DFT results

According to r2SCAN + transition-state theory, O interstitial in an amorphous Ga-Zn mixed oxide (Ga:Zn = 2:1 by moles of metal) (per-site values, averaged) (remark: a learned potential made the glass; not checked against measurements; it may sooner change its charge at most sites; a lower hop is often missed) has a log₁₀(k/s⁻¹) for lowest-barrier transfer of the O–O bond to a new O pair, q = 0, 100 °C of -0.5, a log₁₀(k/s⁻¹) for lowest-barrier transfer of the O–O bond to a new O pair, q = 0, 250 °C of 3.4 and a log₁₀(k/s⁻¹) for lowest-barrier transfer of the O–O bond to a new O pair, q = 0, 400 °C of 5.5.
At the r2SCAN on HSE06 geometries level, the F–Y complex (F(O)–Y(Hf)) in HfO4Zr (#7) (polar orthorhombic phase, Hf and Zr in alternate (001) planes, charge -1, spin 1/2, on the O site with 1 Hf and 2 Zr at a mean 2.11 Å, about C1 symmetry, nucleus: Y with 7 O at 2.15 to 3.00 Å and 1 F at 2.32 Å, part of the defect, 3.9 Å from the atom with the most spin) (remark: this charge is never the stable one) shows a N↑ − N↓ in the atom's Voronoi cell of 0.001 electrons.